First-principles data

With PBEsol, we obtain for substitutional cobalt on the nickel site (site 3 of 4) in MnFe4PdNi4 [P4mm, tetragonal] (dopant: Co, 12.5%) a D(E) averaged from about 0.4 eV below to about 0.4 eV above EF of 0.985 states/eV per atom, a spin polarization ratio near the Fermi energy of -25.09 %, a net magnetic moment of the simulation cell (spin only) of 34.18 μB and a largest atomic spin magnetic moment of 3.182 μB. Calculations on a neutral S vacancy (site 3 of 10) in NbW4S10 [Cm] (30-atom cell) with GFN1-xTB (tight binding) yield a D(E) averaged from about 0.4 eV below to about 0.4 eV above EF of 0.399 states/eV per atom. With rSCAN, we obtain for YPd6Bi [P4/mmm, tetragonal] a D(E) averaged from about 0.4 eV below to about 0.4 eV above EF of 0.412 states/eV per atom. With HSE06, we obtain for neutral antisite calcium on the cadmium sublattice in CaPdCd [Pnma, orthorhombic] (cell size N_atoms = 24) a D(E) averaged from about 0.4 eV below to about 0.4 eV above EF of 0.367 states/eV per atom. Calculations on Ti3CAsN [P-3m1] with r2SCAN yield a D(E) averaged from about 0.4 eV below to about 0.4 eV above EF of 0.360 states/eV per atom. Calculations on substitutional carbon on the oxygen site in Sc3SnO [Pm-3m, cubic] (1/8 substitution) with PBEsol yield a D(E) averaged from about 0.4 eV below to about 0.4 eV above EF of 0.878 states/eV per atom. With HSE06, we obtain for substitutional gold on the mercury site (7-fold site) in CsHg [P-1, triclinic] (1/16 substitution) a D(E) averaged from about 0.4 eV below to about 0.4 eV above EF of 0.587 states/eV per atom. Calculations on substitutional zinc on the platinum site (next to 8 Al, 2 Cu and 1 Pt) in Pt2NiCuAl6 [Cm, monoclinic] (1/6 substitution) with HSE06 yield a D(E) averaged from about 0.4 eV below to about 0.4 eV above EF of 0.165 states/eV per atom. Calculations on a neutral Mn-on-Ni antisite in Mn5FeNi4 [P4/m] (30-atom cell) with r2SCAN (remark: doubtful: the cells may differ in a second way, such as a distortion that only some of them made, so their differences needn't come from the stated change) yield a D(E) averaged from about 0.4 eV below to about 0.4 eV above EF of 0.332 states/eV per atom and a spin polarization ratio near the Fermi energy of -5.66 %. With LDA, we obtain for Ni5Sn [R32, rhombohedral] (remark: doubtful: the average over energy may be far from the value at the Fermi level itself, and can even change the other way) a D(E) averaged from about 0.4 eV below to about 0.4 eV above EF of 1.518 states/eV per atom. Calculations on neutral antisite strontium on the niobium sublattice in Sr3Nb4O12 [Im-3, cubic] (cell size N_atoms = 38) with optB88-vdW yield a D(E) averaged from about 0.4 eV below to about 0.4 eV above EF of 0.083 states/eV per atom. With r2SCAN+SOC, we obtain for substitutional zirconium on the aluminum site in purple plague (AuAl2) [Fm-3m, cubic] (1/32 substitution) (remark: doubtful) a D(E) averaged from about 0.4 eV below to about 0.4 eV above EF of 0.299 states/eV per atom. Calculations on Rh2AgSi [P4/mmm, tetragonal] with optB86b-vdW yield a D(E) averaged from about 0.4 eV below to about 0.4 eV above EF of 0.493 states/eV per atom. Calculations on substitutional bismuth on the germanium site in Mg4Ir2GeSi [P-6m2, hexagonal] (1/4 substitution) with HSE06 yield a D(E) averaged from about 0.4 eV below to about 0.4 eV above EF of 0.188 states/eV per atom. Calculations on ZrTi6N7 [R-3m, rhombohedral] with r2SCAN yield a D(E) averaged from about 0.4 eV below to about 0.4 eV above EF of 0.394 states/eV per atom. Calculations on a neutral Mg-on-Sn antisite (site 2 of 4) in MgLa2Sn9 [P4/mmm] (24-atom cell) with BEEF-vdW yield a D(E) averaged from about 0.4 eV below to about 0.4 eV above EF of 0.555 states/eV per atom. With rVV10, we obtain for a neutral sulfur-site vacancy (site 5 of 9) in Hf4ZrS9Te [P3m1, trigonal] (cell size N_atoms = 45) a D(E) averaged from about 0.4 eV below to about 0.4 eV above EF of 0.320 states/eV per atom. Calculations on Ti substituting for V (next to 4 Al, 1 Mn and 9 V) in V4MnAl [P4/mmm] (1 in 16) with HSE03 yield a D(E) averaged from about 0.4 eV below to about 0.4 eV above EF of 0.788 states/eV per atom. Calculations on neutral antisite silicon on the platinum sublattice in Pt4GaSi [P4/mmm, tetragonal] (cell size N_atoms = 24) with r2SCAN+SOC yield a D(E) averaged from about 0.4 eV below to about 0.4 eV above EF of 0.323 states/eV per atom. With r2SCAN+rVV10+SOC, we obtain for neutral antisite hafnium on the yttrium sublattice in YHf2N3 [Immm, orthorhombic] (cell size N_atoms = 30) a D(E) averaged from about 0.4 eV below to about 0.4 eV above EF of 0.265 states/eV per atom. Calculations on P substituting for Se (4-fold site) in LaMo6Se8 [R-3] (1 in 16) with PBEsol yield a D(E) averaged from about 0.4 eV below to about 0.4 eV above EF of 0.386 states/eV per atom. With PBEsol, we obtain for CoPt2Al [P4/mmm, tetragonal] a D(E) averaged from about 0.4 eV below to about 0.4 eV above EF of 1.052 states/eV per atom, a spin polarization ratio near the Fermi energy of -56.86 % and a largest atomic spin magnetic moment of 1.526 μB. Calculations on substitutional nickel on the iridium site in LiSr3IrO6 [R-3c, rhombohedral] (1/4 substitution) with r2SCAN yield a D(E) averaged from about 0.4 eV below to about 0.4 eV above EF of 0.227 states/eV per atom, a spin polarization ratio near the Fermi energy of -96.83 %, a net magnetic moment of the simulation cell (spin only) of 7 μB and a largest atomic spin magnetic moment of 1.138 μB. With rVV10, we obtain for the neutral copper interstitial in Hf4TaSe10 [C2/m, monoclinic] (cell size N_atoms = 30) (remark: doubtful: the cells may differ in a second way, such as a distortion that only some of them made, so their differences needn't come from the stated change) a D(E) averaged from about 0.4 eV below to about 0.4 eV above EF of 0.269 states/eV per atom.